r2SCAN shifted to the HSE06 gap run on ζ-V2O5 [C2/m, No. 12] finished: refractive index at 589 nm (at 30° from a) = 2.32, refractive index at 589 nm (along b) = 2.42, refractive index at 589 nm (at 50° from c) = 2.43; vs experimental value: V2O5 (Pmmn): refractive index 2.42
r2SCAN+rVV10 run on LaSb3S6 [P2_1/m, No. 11], 121Sb Mössbauer parameters finished: mean isomer shift against InSb = -6.00 mm/s
r2SCAN+rVV10 run on K2In2SnSe6 [C2/m, No. 12] finished: quadrupole coupling size (In) = 16.5 MHz, highest NQR line (In) = 2.67 MHz, field gradient Vzz (Sn) = -2.91 ×10²¹ V/m², field gradient's asymmetry (Sn) = 0.08
r2SCAN run on Ni2PdGe2 [Pm] finished: absorption of a small sphere in water (400 to 700 nm) = 17 μm²/μm³, absorption of a small sphere in water (700 to 1350 nm) = 5.1 μm²/μm³
r2SCAN run on KYP2S6 [P-1, No. 2] finished: mean Bader charge (K) = 0.84 e, mean Bader charge (Y) = 2.06 e, mean Bader charge (P) = 1.37 e, mean Bader charge (S) = -0.94 e
r2SCAN+U run on Li2CuBr4 [C2/m] finished: mean spins with what they induce (Cu) = 1 μB
r2SCAN+rVV10 run on YAuGeTe3 [Cmcm, No. 63] finished: resistivity times mean free path along worst axis = 159 ×10⁻¹⁶ Ω m²
r2SCAN run on La2Ni3ZnP4 [P-4m2, No. 115] finished: resistivity times mean free path along worst axis = 28.4 ×10⁻¹⁶ Ω m²
r2SCAN run on LaMgCu2Ga2 [P-3m1] finished: permittivity at 633 nm (ε1) = -1.7, permittivity at 633 nm (ε2) = 13
GW (G0W0 from r2SCAN) run on ordered CdTe0.5Se0.5 [P-4m2, No. 115] finished: calculated least direct gap = 1.59 eV, quasiparticle weight at valence top = 0.76, quasiparticle weight at conduction bottom = 0.79, calculated band gap with spin-orbit coupling = 1.38 eV, calculated least direct gap with spin-orbit coupling = 1.38 eV
r2SCAN run on ScCoIn [Cmcm, No. 63] finished: states at the Fermi level per eV per atom of its element (Sc 3d) = 0.41, states at the Fermi level per eV per atom of its element (Co 3d) = 0.25, states at the Fermi level per eV per atom of its element (In 5s) = 0.014, states at the Fermi level per eV per atom of its element (In 5p) = 0.23
r2SCAN + spin-orbit coupling run on Y2Pd2O7 [Fd-3m] finished: valence spin splitting = 0.00 meV, valence spin splitting coefficient α = 0.00 eV Å, conduction spin splitting = 0.00 meV, conduction spin splitting coefficient α = 0.00 eV Å
r2SCAN+rVV10 run on Rb2SnTe2Se [P-1, No. 2] finished: field gradient Vzz (Sn) = -11.2 ×10²¹ V/m², field gradient's asymmetry (Sn) = 0.90, field gradient Vzz (Se) = -31.0 ×10²¹ V/m², field gradient's asymmetry (Se) = 0.35
r2SCAN+rVV10 run on PbGdAgSe3 [P2_1/m, No. 11] finished: energy above hull = 34 meV/atom, cohesive energy = 4.24 eV/atom, density = 7.60 g/cm³, formation energy with spin-orbit coupling = -1.084 eV/atom
r2SCAN run on Sc8Ge3BiTe4 [R-3m] finished: quadrupole coupling size (Bi) = 7.68 MHz, highest NQR line (Bi) = 1.28 MHz
r2SCAN run on YbCdTiSbO7 [Imma] finished: mean Bader charge (Yb) = 2.20 e, mean Bader charge (Cd) = 1.37 e, mean Bader charge (Ti) = 2.40 e, mean Bader charge (Sb) = 3.11 e, mean Bader charge (O) = -1.30 e